Calculations on the (211) surface of WCo2Zn [Fm-3m] with r²SCAN yield a γ_surf of 3.02 J/m^2.

Calculations on the (001) surface of BaSr3Ga2Nb2O12 [P4/nmm] with r²SCAN yield a γ_surf of 1.15 J/m^2.

Calculations on the (110) surface of CaMgSnS4 [P4122] with r2SCAN+rVV10 (remark: may be polar) yield a γ_surf of 0.71 J/m^2.

Calculations on a rhombohedral LiSbTe2(0001) slab [R-3m] with r²SCAN yield a γ_surf of 0.22 J/m^2.

With r2SCAN+U+rVV10, we obtain for a trigonal Mn13Si2I24(0001) slab [P-3] a γ_surf of 0.11 J/m^2.

Calculations on a tetragonal Zr2TiMoSi2(001) slab [P-4m2] with r²SCAN yield a γ_surf of 2.20 J/m^2.

Calculations on an orthorhombic ordered Mg0.5Zn0.5O(100) slab [Pna21] with r²SCAN yield a γ_surf of 1.30 J/m^2.

Calculations on an orthorhombic Cu3VSe4(001) slab [Fmm2] with r²SCAN (remark: may be polar) yield a γ_surf of 0.26 J/m^2.

Calculations on a triclinic Cu3Ta2O8(010) slab [P-1] with GGA-PBEsol (remark: may be polar) yield a γ_surf of 0.70 J/m^2.

With r2SCAN+rVV10, we obtain for a monoclinic SnO2(11-1) slab [P21/c] a γ_surf of 1.61 J/m^2.

With r²SCAN, we obtain for the (100) surface of Rb3W2Si2N8 [P-4m2] a γ_surf of 1.06 J/m^2.

Calculations on the (10-1) surface of BaBi2O4 [C2/c] with r2SCAN+U yield a γ_surf of 0.20 J/m^2.

With r²SCAN, we obtain for a triclinic LiMoO2(20-1) slab [P-1] a γ_surf of 1.65 J/m^2.

With r²SCAN, we obtain for the (40-1) surface of Hf26N35 [C2/m] a γ_surf of 1.49 J/m^2.

Calculations on a trigonal Sc(SH)S(11-20) slab [P3m1] with r²SCAN yield a γ_surf of 0.64 J/m^2.

Calculations on a monoclinic YZr2VO8(001) slab [P2/c] with r²SCAN yield a γ_surf of 0.82 J/m^2.